Calculated properties

| crystal | space group | system | functional | remark | result |
|---|---|---|---|---|---|
| the gas-phase dissociation CH2ClCH2Cl → CH2Cl + CH2Cl | - | parent molecule: 1,2-dichloroethane | CCSD(T)//ωB97X-D3(BJ) | not checked against measurements | energy required to break the bond at T = 0 K 3.70 eV |
| wurtzite GaN | P63mc | interstitial W, net spin 0 μB at charge +4 and 1 μB at charge +3, in a metastable form at charge +4 | HISS | such values missed their lab check | E_rel (q = +4, from the q = +3 geometry) 0.75 eV; Huang–Rhys factor for lattice relaxation after the charge-state change +3 → +4, evaluated in charge state +4 24; energy of the effective phonon mode at charge +4, 1D configuration coordinate for the +4/+3 transition 27 meV; E_rel (q = +3, from the q = +4 geometry) 0.72 eV; Huang–Rhys factor for lattice relaxation after the charge-state change +4 → +3, evaluated in charge state +3 24; energy of the effective phonon mode at charge +3, 1D configuration coordinate for the +4/+3 transition 26 meV |
| H-passivated Si(100)-2×1 with each dimer atom bonded to one H | - | reaction Si-H* + Si2Cl6 → Si-Cl* + SiH(SiCl3)Cl2, 1.18 nm² supercell | HSE06-D3(BJ)//r2SCAN+rVV10 | r2SCAN+rVV10 missed its lab check on barriers | energy barrier with respect to the adsorbed state 1.49 eV; ΔE‡ relative to the separated reactants 0.80 eV |
| Mg on Sn's site in free-standing monolayer 1T-SnSe2 | - | - | r2SCAN+rVV10 | one charge is never the lowest in HSE06 (negative U); such values missed their lab check | acceptor level (0/-) above Ev 1.05 eV; acceptor level (0/-) below Ec 0.05 eV; position of the 0/-1 defect transition level relative to E_vac -5.29 eV; double acceptor level (-/2-) above Ev 1.04 eV; double acceptor level (-/2-) below Ec 0.06 eV; position of the -1/-2 defect transition level relative to E_vac -5.29 eV |
| WCl6 adsorbed on bare C54-TiSi2(001) | - | coverage 0.64 per nm², intact | rev-vdW-DF2 | the thin slab distorts; the surface is metastable, as it has a lower form; at best metastable, as a reacted form is lower in r2SCAN+rVV10 | shortest interfacial Cl-Ti bond, adsorbate Cl to substrate Ti 2.40 Å |
| β-Si3N4(0001) surface with 6.0 NH2 and 6.0 NH groups per nm² | - | N atom (in C6H18HfN3; bonded to 2 C and Hf; one of 2 alike) of the adsorbed product of the step N-Hf(NEtMe)3* + NH3 → N-Hf(NH2)(NEtMe)2* + HNEtMe (earlier: Hf(NEtMe)4 binds at N-H and loses NEtMe as HNEtMe), 0.67 nm⁻² coverage | r2SCAN ΔSCF on r2SCAN+rVV10 geometries | its lab check passed, but had no case like this; the product may have lower forms | N 1s binding energy (referenced to the vacuum level of the adsorbate-free surface, calibrated to one measured line) 401.08 eV; ΔEB(N 1s) relative to the substrate line 0.66 eV; N 1s BE shift from the substrate line (initial-state part only) 0.34 eV; relaxation contribution to the N 1s chemical shift with respect to the substrate peak 0.32 eV |
| decomposition of chemisorbed or physisorbed CHOH to surface-bound COH and H on Co/Si-terminated CoSi(100) | - | - | RPBE//rev-vdW-DF2 | not checked against measurements | reaction energy with each species adsorbed separately 0.48 eV |
| interstitial O at the metastable form of the coincidence interface of C54 TiSi2(001) with N-terminated TiN(111) | - | most stable site, one solute atom per 1.38 nm², matched at 7:19 surface cells, rotated by 4.2°, TiN strained by -3.1% and -3.6%, with a the shortest axis and c the longest | DFT-r2SCAN | an idealized interface, with no sites tried inside the TiN; the clean interface may be only metastable | nearest Si neighbour distance from the O solute 1.70 Å; nearest Ti neighbour distance from the O solute 2.21 Å; Bader partial charge of the O impurity atom -1.68 e; atomic volume of the O solute (Voronoi) 11.9 Å3 |
| quartz (SiO2) | P3_221, trigonal | zirconium-lithium pair (Zr_{Si}–Li_{i}), q = +1 | DFT-r2SCAN | such values missed their lab check | initial-state Si 2p core-level shift ΔEB with respect to the perfect crystal for the atom at 3.8 Å from the defect centre 0.50 eV; initial-state Si 2p core-level shift ΔEB with respect to the perfect crystal for the atom at 4.0 Å from the defect centre 1.15 eV; initial-state Si 2p BE shift vs. pristine bulk (one atom at 4.1 Å from the defect center, lower-valued of 2 distinct environments there) 0.90 eV; Si 2p BE(defective) − BE(pristine), initial state only, single atom, higher-valued of 2 kinds of site at 4.1 Å from the defect centre 0.96 eV; initial-state O 1s core-level shift ΔEB with respect to the perfect crystal for the atom at 4.2 Å from the defect centre 0.93 eV; initial-state O 1s core-level shift ΔEB with respect to the perfect crystal for the atom at 5.1 Å from the defect centre 0.94 eV |
| bare Mo(110) | - | reaction SiPh(OMe)3 → SiPh(OMe)2* + OMe* (SiPh(OMe)3 = trimethoxy(phenyl)silane), 1.12 nm² cell, gas at 10 Pa | transition-state theory on r2SCAN+rVV10 | this method missed its lab check on sticking probabilities; crowded by its periodic images; the product can fall back, so it assumes a further step that takes 1 s | common logarithm of the net per-site reaction rate in s⁻¹ at 150 °C, competition from other reactions ignored 4.3; common logarithm of the net per-site reaction rate in s⁻¹ at 250 °C, competition from other reactions ignored 4.2; common logarithm of the net per-site reaction rate in s⁻¹ at 350 °C, competition from other reactions ignored 3.9; common logarithm of the net per-site reaction rate in s⁻¹ at 450 °C, competition from other reactions ignored 3.5 |
| wurtzite AlN with an In cation site fraction of 25% and every dopant column along c fully occupied | - | Al36In12N48 periodic cell, no epitaxial constraint, relaxed lattice | DFT-r2SCAN | the same calculation in r2SCAN+rVV10 missed its lab check | kt2 (electromechanical coupling) 5.5 % |
| clean (10-10)-oriented slab of wurtzite ZnO | - | ligand transfer O* + COF2 → O-COF* + F*, which hands F to a top Zn atom (originally bonded to 3 O), 1.34 nm² surface cell | RPBE//r2SCAN+rVV10 | not checked against measurements | reaction barrier with respect to the adsorbed reactant 0.20 eV; saddle-point energy relative to the separated reactants -0.25 eV; activation barrier in the reverse direction 1.34 eV |